First-principles data

| Compound | Space group | Method | Total IR intensity [km/mol] | Highest infrared-active longitudinal optical mode frequency [cm⁻¹] |
|---|---|---|---|---|
| Ru₂Eu₅O₁₂ | C2/m | PBEsol+U | 22093 | 702 |
| perovskite KTO | - | DFT (r2SCAN) | 9742 | 798 |